Computed values

crystal, space group, system, method, remark, "normal Hall coefficient at 295 K (low field along a, negative for n-type conduction) [×10⁻¹⁰ m³/C]", ordinary low-field Hall coefficient RH for B ∥ b at 295 K (negative for electrons) [×10⁻¹⁰ m³/C], "ordinary Hall coefficient R0 in the low-field limit (T = 295 K, H ∥ c, negative for electrons) [×10⁻¹⁰ m³/C]", "ordinary Hall effect (OHE) coefficient averaged over orientations at 295 K (weak field, negative for electrons) [×10⁻¹⁰ m³/C]"
Au₂PbP₂, Cmcm, "relaxed using the r2SCAN functional, a the shortest axis and b the longest", HSE06 + Boltzmann transport with a constant mean free path, the same calculation in r2SCAN missed its lab check, 2.32, 0.135, 1.10, 1.19